Simulation summary

4H-SiC, scandium on the silicon site complexed with magnesium on the silicon site, energetically preferred configuration in each charge state by HSE06 (remark: the spin is unsure; not checked against measurements) => change in defect formation energy at -1.5% volumetric strain under hydrostatic deformation, charge state 0 370 meV, change in defect formation energy at +1.5% volumetric strain under hydrostatic deformation, charge state 0 -366 meV, change in defect formation energy at -2% biaxial strain in the (001) plane for charge state 0 897 meV, change in defect formation energy at +2% biaxial strain in the (001) plane for charge state 0 -1011 meV, formation enthalpy change of the defect in charge state 0 with uniaxial loading along [100] to -1% strain, preferred orientation 177 meV, formation enthalpy change of the defect in charge state 0 with uniaxial loading along [100] to +1% strain, preferred orientation -205 meV